- adsorbate-free Ru(0001), surface Ru atom (bonded to 9 Ru, and to 2 C of the adsorbate; 0.1 Å above the adsorbate-free surface's top heavy atom; one of 2 alike) beside reacted thiophene (rearranged), adsorbate coverage of 0.99 per nm²: r²SCAN on r²SCAN+rVV10 geometries (remark: other products may be lower) Bader charge of Ru (ground state) 0.09 e, Bader charge of Ru (with the core hole, counting its charge) -0.21 e, range of the initial-state Ru 3d5/2 shifts over the like atoms (highest less lowest) 0.18 eV